DFT results

PBE0-D3(BJ)//ωB97X-D3(BJ) predicts that the gas-phase dissociative electron attachment e⁻ + GeMe2Br2 → GeMe2Br + Br⁻ (remark: not checked against measurements) has an Eth (thermochemical, 0 K) of 0.35 eV.
ωB97M-V//ωB97X-D3(BJ) gives the gas-phase dissociative ionization e⁻ + SiMe3(OiPr) → SiMe2(OiPr)⁺ + CH3 + 2 e⁻ (remark: not checked against measurements) an Eth (thermochemical, 0 K) of 9.74 eV.